Calculated properties

crystal  symmetry  theory  mean Bader basin volume (Ag) [Å³]  mean Bader basin volume (Pb) [Å³]  mean Bader basin volume (Cl) [Å³]
Ag6PbCl8  R-3, No. 148  DFT (r2SCAN)  20.6  24.5  26.4